First-principles data

With r2SCAN, we obtain for Ag2ZnVTe4 (space group #82) a density of states within about 0.2 eV of the Fermi level of 0.308 states/eV per atom, a spin polarisation near the Fermi level of 94.51 % and a largest spin moment on one atom of 1.599 μB.

Calculations on Rh2Al3 (space group #164) with r2SCAN yield a density of states within about 0.2 eV of the Fermi level of 0.551 states/eV per atom.

With HISS+SOC, we obtain for Z-phase TaCrN (space group #129) a density of states within about 0.2 eV of the Fermi level of 0.267 states/eV per atom.

With PBEsol, we obtain for AuZn3 (space group #194) (on the lattice of PdZn3) a density of states within about 0.2 eV of the Fermi level of 0.226 states/eV per atom.

Calculations on NbPt2Al3 (space group P4/mmm) with r2SCAN yield a density of states within about 0.2 eV of the Fermi level of 0.395 states/eV per atom, a Drude plasma energy (mean over directions) of 4.362 eV, a Drude plasma energy (in the basal plane) of 4.161 eV, a Drude plasma energy (along c) of 4.738 eV, a resistivity times mean free path, ρλ (mean over directions) of 15.19 10⁻¹⁶ Ω m² and a resistivity times mean free path, ρλ (in the basal plane) of 15.16 10⁻¹⁶ Ω m².

With HSE06, we obtain for TiCoIrAl (space group #47) (on the lattice of TiCoNiAl) a density of states within about 0.2 eV of the Fermi level of 0.191 states/eV per atom, a spin polarisation near the Fermi level of 84.88 % and a largest spin moment on one atom of 1.467 μB.

With r2SCAN, we obtain for dimolybdenum carbide (Mo2C) (space group #164) a density of states within about 0.2 eV of the Fermi level of 0.467 states/eV per atom, a mean Fermi velocity of 6.504 10⁵ m/s, a Drude plasma energy (mean over directions) of 6.610 eV, a Drude plasma energy (in the basal plane) of 6.076 eV, a Drude plasma energy (along c) of 7.568 eV and a resistivity times mean free path, ρλ (mean over directions) of 7.844 10⁻¹⁶ Ω m².

Calculations on Au2Sn (space group #140) with HSE06 (remark: doubtful) yield a density of states within about 0.2 eV of the Fermi level of 0.267 states/eV per atom.

With HSE03+SOC, we obtain for C49 hafnium digermanide a density of states within about 0.2 eV of the Fermi level of 0.267 states/eV per atom.

With PBEsol, we obtain for HfTe (space group #187) a density of states within about 0.2 eV of the Fermi level of 0.117 states/eV per atom.

Calculations on Cu7Si (space group #225) (+1% uniaxial strain along [110]) with r2SCAN yield a density of states within about 0.2 eV of the Fermi level of 0.255 states/eV per atom, an energy relative to the unstrained cell of 0.604 meV/atom and a uniaxial stress, positive in tension of 1.626 GPa.

Calculations on V5Pt (space group #65) with HISS yield a density of states within about 0.2 eV of the Fermi level of 0.375 states/eV per atom.

Calculations on NiAg3 (space group #221) with HSE12s (remark: doubtful) yield a density of states within about 0.2 eV of the Fermi level of 0.268 states/eV per atom and a mean Fermi velocity of 8.928 10⁵ m/s.

Calculations on Ru2Ni2GeSi (space group P4mm) (on the lattice of Pt2Ni2GeSi) with LAK yield a density of states within about 0.2 eV of the Fermi level of 0.295 states/eV per atom, a spin polarisation near the Fermi level of -53.73 % and a largest spin moment on one atom of 1.402 μB.

With r2SCAN, we obtain for SrLaTi2O6 (space group #121) a density of states within about 0.2 eV of the Fermi level of 0.285 states/eV per atom.

With r2SCAN, we obtain for CuTi2As3 (space group #115) a density of states within about 0.2 eV of the Fermi level of 0.499 states/eV per atom.

Calculations on FeB-type titanium monosilicide (space group #62) (+2.25% shear strain between [100] and [010]) with HSE06 yield a density of states within about 0.2 eV of the Fermi level of 0.180 states/eV per atom, an energy relative to the unstrained cell of 3.683 meV/atom and a shear stress of 3.604 GPa.

With PBEsol+SOC, we obtain for Fe2GaGe (space group Fm-3m) a density of states within about 0.2 eV of the Fermi level of 0.946 states/eV per atom.

Calculations on In4AlN2As3 (space group #160) with HSE06 yield a density of states within about 0.2 eV of the Fermi level of 0.092 states/eV per atom.

Calculations on NbRhIr2 (space group #123) with LDA yield a density of states within about 0.2 eV of the Fermi level of 0.415 states/eV per atom, a mean Fermi velocity of 6.236 10⁵ m/s, a shear modulus (Hill average) of 209.6 GPa, a Young's modulus (Hill average) of 521.6 GPa, an elastic constant C11 of 556.5 GPa and an elastic constant C12 of 223.3 GPa.

With HSE06, we obtain for ZrCu2In (space group #225) a density of states within about 0.2 eV of the Fermi level of 0.268 states/eV per atom and a mean Fermi velocity of 8.569 10⁵ m/s.

With PBEsol, we obtain for La2Ge2Se (space group #166) (at 8 GPa) a density of states within about 0.2 eV of the Fermi level of 0.332 states/eV per atom.

With MS-B86bl, we obtain for TiHg (space group Pmma) (on the lattice of TiAu) a density of states within about 0.2 eV of the Fermi level of 1.109 states/eV per atom and a mean Fermi velocity of 2.324 10⁵ m/s.

Calculations on ZrNiCuAl (space group #164) with r2SCAN yield a density of states within about 0.2 eV of the Fermi level of 0.478 states/eV per atom.